crystal & system & method & remark & result \\
\hline
initially clean Au(100) after adsorption of 17.8 Br atoms per nm² & removal of one surface atom as AuBr3(g), surface unit cell of 1.34 nm² & rev-vdW-DF2//r2SCAN+rVV10 & not checked against measurements; a rebuilt layer, which a real surface needn't reach; an upper bound & ΔE$_{removal}$ at the most favorable site found, with any ligands drawn from the surface 1.55 eV \\
OH-covered a-SiO$_2$ with 4.1 OH nm⁻² & reaction O-H* + SiH3(NSi2H6) → O-SiH3* + disilazane (first ligand exchange), surface cell area 1.45 nm² & transition-state theory on ωB97M-V//r2SCAN+rVV10 with a CCSD(T) cluster correction & r2SCAN+rVV10 missed its lab check on barriers; one patch of a glass that a learned potential made & base-10 logarithm of the per-site rate (s⁻¹, per free site) of barrier crossing from the gas at 1 Torr and 100 °C -1.0; base-10 logarithm of the per-site rate (s⁻¹, per free site) of barrier crossing from the gas at 1 Torr and 200 °C -1.0; base-10 logarithm of the per-site rate (s⁻¹, per free site) of barrier crossing from the gas at 1 Torr and 300 °C -0.9; base-10 logarithm of the per-site rate (s⁻¹, per free site) of barrier crossing from the gas at 1 Torr and 400 °C -0.9; base-10 logarithm of the rate constant (s⁻¹) at 100 °C, with the adsorbed state as the initial state 2.2; base-10 logarithm of the rate constant (s⁻¹) at 200 °C, with the adsorbed state as the initial state 4.1 \\
CH2C(OH)CHCO adsorbed on Rh(111) & - & r2SCAN+rVV10//rev-vdW-DF2 & the same calculation in rev-vdW-DF2 missed its lab check on binding energies; the slab's lower magnetic state isn't used & harmonic Gibbs free energy of adsorption at 10 Pa and 200 °C -2.07 eV; harmonic Gibbs free energy of adsorption at 10 Pa and 300 °C -1.75 eV; harmonic Gibbs free energy of adsorption at 10 Pa and 400 °C -1.44 eV \\
SiH3I adsorbed on Si-terminated C54-TiSi2(111) & - & detailed balance with unit sticking on rev-vdW-DF2 & this method missed its lab check on binding energies; a pose with a barely broken bond is lower; some starts fell apart, so it may be short-lived & desorption rate constant at 200 °C, log10(k/s⁻¹) 12.0; desorption rate constant at 300 °C, log10(k/s⁻¹) 12.5; desorption rate constant at 400 °C, log10(k/s⁻¹) 12.8 \\